Computed values

clean amorphous HfO$_{2}$, reaction [C6H5N]H* + HfCl4 → [C6H5N]HfCl3* + HCl at a full inhibitor layer of aniline (bound by aniline → C6H6N* + H*; 1.7 per nm²), less one molecule per cell,, 1.19 nm² supercell; optB88-vdW//r2SCAN+rVV10 (remark: not checked against measurements; one patch of a glass that a learned potential made; the reference layer relaxed to a lower form); reaction energy from the separated reactants to the separated products: -1.11 eV
bare TiN(100) slab, reaction C4H10N* → C4H8 + NH2* at a full inhibitor layer of butylamine (bound by BuNH2 → C4H10N* + ½ H2; 5.6 per nm²), 1.78 nm² supercell; transition-state theory on rev-vdW-DF2//r2SCAN+rVV10 (remark: r2SCAN+rVV10 missed its lab check on layers' densities and losses; with estimated vibrations); log10 of the net rate per site in s⁻¹ at 150 °C, ignoring competing reactions: -14.4; log10 of the net rate per site in s⁻¹ at 250 °C, ignoring competing reactions: -9.2; log10 of the net rate per site in s⁻¹ at 350 °C, ignoring competing reactions: -5.7; log10 of the net rate per site in s⁻¹ at 450 °C, ignoring competing reactions: -3.2